Computed values

Formula  System  Method  Remark  Result
reaction Ru(EtCp)(dmpd)* → Ru(cyclo[C(CHCH3)CHCHCHCH])(dmpd)* + H* on Ru(0001) precovered with 5.0 O per nm²  1.59 nm² cell, dmpd: 2,4-dimethylpentadienyl  harmonic transition-state theory on r2SCAN+rVV10//rev-vdW-DF2  the same calculation in rev-vdW-DF2 missed its lab check on clean surfaces' barriers; the barrier may be too high, as the path starts above the reactants' lowest state; may be too fast, as any rise to the separated fragments isn't counted  base-10 logarithm of the forward reaction rate constant in s⁻¹ at 200 °C 6.1; base-10 logarithm of the forward reaction rate constant in s⁻¹ at 300 °C 7.2; base-10 logarithm of the forward reaction rate constant in s⁻¹ at 400 °C 8.0
C$_{2}$H$_{4}$* dissociation to 2 CH$_{2}$* on Mo(111)  -  harmonic transition-state theory on optB88-vdW//rev-vdW-DF2  the same calculation in rev-vdW-DF2 missed its lab check on barriers  base-10 logarithm of the forward reaction rate constant in s⁻¹ at 200 °C 3.4; base-10 logarithm of the forward reaction rate constant in s⁻¹ at 300 °C 5.1; base-10 logarithm of the forward reaction rate constant in s⁻¹ at 400 °C 6.3; log10 of the backward rate constant in site⁻¹ s⁻¹ at 300 °C and unit coverages 5.2; log10 of the fraction of gas-phase collisions with the surface that lead to reaction at 300 °C 0.0